DFT results

In2Ga2BAs5 (Cm); r2SCAN+SOC; calculated smallest direct gap: 0.420 eV
Nb2Mo2S3Se5 (Cm), two-dimensional crystal, 2-layer-thick film; rVV10 (remark: doubtful); work function: 5.77 eV
Ba2PtSi (R3m), (11-20) surface, 8.6 Å film; HSE06 hybrid DFT; calculated band gap: 0.00 eV
In2PAs (I212121); GGA-PBEsol; calculated gap between filled and empty levels: 0.069 eV
Ni2AuIn4 (R-3m), (10-11) face, 3.6 Å slab; HSE06 hybrid DFT (remark: doubtful); density of states within about 0.2 eV of the Fermi level: 0.404 states/eV per atom
Si6C5Ge (Pm), P substituting for C (site 5 of 5), 10% P; r2SCAN+rVV10; density of states within about 0.4 eV of the Fermi level: 0.113 states/eV per atom
LaTlSeTe (R3m), (11-20) face, 8.9 Å slab; r2SCAN meta-GGA; electron affinity: 2.74 eV
ZrAsS (Immm), (100) face, 5.4 Å slab; HSE06 hybrid DFT; calculated band gap: 0.00 eV
Au2Cu2Sn (P4/mbm); GGA-PBEsol; density of states within about 0.4 eV of the Fermi level: 0.265 states/eV per atom
AlBSb2 (I-42d); r2SCAN meta-GGA; energy of formation: 0.32 eV/atom
Hf3ZrS4Se4 (P2/m), neutral Zr(i) defect, relative to the pure elements, supercell of 24 atoms; TM (remark: doubtful: it includes the strain energy of another functional's geometry); defect formation energy: -1.69 eV
La3GeS2 (Immm), (001) face, 18.8 Å slab; PET-OMat-S (machine-learned potential); surface energy: 0.72 J/m2